Computed values

At the SevenNet-l3i5 (machine-learned potential) level, Ba₂RuCdO₆ in C2/m shows a highest Γ-point phonon frequency of the simulation cell of 676.1 cm^-1.
At the PBEsol level, CdNbNi₂ in P4/mmm shows a cell volume per atom of 14.1 Å3/atom.
According to PBEsol, ordered Ga₀.₇₅In₀.₂₅As₀.₂₅Sb₀.₅P₀.₂₅ in Pm (remark: without LO-TO splitting) has a highest optical phonon frequency at Γ of 338 cm^-1.
At the PBEsol level, Na₂PbCl₆ in P-3m1 (remark: doubtful: two programs disagree under PBEsol) shows an electron effective mass of 0.58 m_e.
According to PET-OMat-S (machine-learned potential), RbMg4P3 in P4/mmm has a cell volume per atom of 24.6 Å3/atom.
At the r2SCAN level, RhRu2Al3 in P4/mmm shows a cell volume per atom of 13.2 Å3/atom.
At the B3LYP level, CN in Pnnm (uniaxial strain ∥ [010]: +1%, transverse dimensions constant) shows a theoretical VBM–CBM gap of 5.70 eV.
At the PBEsol level, Fe₃Co₄Ge in P4/mmm shows a softest optical mode frequency at q = 0 (negative if unstable) of 130.0 cm^-1.
According to HSE12s, Ti₃C₂P in P6₃/mmc has a cell volume per atom of 11.5 Å3/atom.
According to HSE06, MgCd₂Se₃ in Cmc2₁ ((001) biaxial strain, ε = +2%) has a distance from Cd to its farthest first-shell neighbor of 2.684 Å and an εzz (z normal to the (001) plane) of -1.724 %.
According to BLYP, BaMgCu in P-6m2 has a density of states within about 0.2 eV of the Fermi energy of 0.650 states/eV per atom and a Fermi velocity averaged over the Fermi surface of 5.285 10⁵ m/s.
According to r2SCAN, LiYSe₂ in P4/mmm has a formation energy of -1.90 eV per atom.
At the HSE06 level, AgCu₅ in P4/mmm ([110] axis strained uniaxially by -1.5%) (remark: doubtful: the k-mesh, or the interpolation on it, may be too coarse; without LO-TO splitting) shows a highest optical phonon frequency at Γ of 222 cm^-1.
At the HISS+SOC level, FrK₃Cl₄ in Cmmm shows a theoretical lowest direct band-gap energy E_dir of 6.487 eV, a GH of 8.47 GPa, a VRH Young's modulus of 21.64 GPa, a Poisson's ratio (Voigt–Reuss–Hill average) of 0.278, an isotropic aggregate VP of 3.103 km s⁻¹ and a vt (polycrystal) of 1.721 km s⁻¹.
According to r2SCAN, WPtAu in P4/nmm has an incompressibility of 222 GPa.
According to r2SCAN, ordered Rb₀.₅K₁.₅ZnAsH in Pm has a distance from arsenic to the closest atom in its first coordination shell of 2.411 Å and a distance from As to its farthest first-shell neighbor of 2.412 Å.
At the PBEsol level, Ti₂CAs in R3m (remark: without LO-TO splitting) shows a highest optical phonon frequency at Γ of 614 cm^-1.
According to PBEsol, CsRb₃TeHI in Imm2 (shear strain of +4.5% between the [100] and [010] directions) has a softest optical mode frequency at q = 0 (negative if unstable) of 25.08 cm^-1, an average high-frequency dielectric constant of 3.574 and a directionally averaged long-wavelength refractive index of 1.891.
At the PBEsol+DMFT level, MnCu in P4/mmm (with the lattice vectors of MnPd) shows a long-time d-shell moment in the paramagnet (maximum over sites) of 3.726 Bohr magnetons and a largest instantaneous d-shell magnetic moment of 3.830 Bohr magnetons.
At the SOGGA11 level, ordered Ga₂Al₀.₅In₀.₅NAs₂ in P1 shows a cell volume per atom of 19.0 Å3/atom.
At the HSE06+D3 level, rhombohedral MoS₂ (uniaxial strain ∥ [1-100]: +2%, transverse dimensions constant) shows a theoretical lowest direct band-gap energy E_dir of 2.143 eV, an E_strained − E_unstrained of 4.869 meV atom⁻¹ and a stress along the uniaxial loading direction (positive for tension) of 4.628 GPa.
According to r2SCAN, Rh₃PdPt₂O₆ in C2/m has a theoretical VBM–CBM gap of 0.00 eV.
According to PBEsol, LiCa₂AsO in P4/mmm has a formation energy of -1.83 eV per atom.
According to r2SCAN, SiGeN₂O in P1 ((001) biaxial strain, ε = +1.5%) (remark: without LO-TO splitting) has a highest optical phonon frequency at Γ of 954 cm^-1.
At the MACE-MPA-0 (machine-learned potential) level, V2W in I4/mmm (on the lattice of Ta2W) shows a softest optical mode frequency at q = 0 (negative if unstable) of 119.2 cm^-1.
At the PBEsol level, ordered Mg₀.₂Cd₀.₄Hg₀.₄Te in R3m ((0001) biaxial strain, ε = +1%) (remark: without LO-TO splitting) shows a highest optical phonon frequency at Γ of 251 cm^-1.
At the vdW-DF-C09 level, BaSrCdMoO₆ in F-43m shows a cell volume per atom of 14.1 Å3/atom.
According to BLYP, PtSbTe in Pmn2₁ has a cell volume per atom of 27.5 Å3/atom.
According to r2SCAN, La₃Zn₂Si in Cmmm has a density of states within about 0.2 eV of the Fermi energy of 0.778 states/eV per atom, a direction-averaged Drude plasma frequency of 2.766 eV and a ⟨ρλ⟩ (orientational average) of 21.48 10⁻¹⁶ Ω m².
At the r2SCAN level, Sr₂AgZn in Fm-3m shows a formation energy of -0.18 eV per atom.
At the PBEsol level, Cu2SnTe3 in Imm2 (+2% biaxial strain in the (010) plane) shows a cell volume per atom of 28.6 Å3/atom.
According to PBEsol, VFe₄AlSi₂ in R-3m ((10-10) biaxial strain, ε = -2.25%) has a cell volume per atom of 10.3 Å3/atom.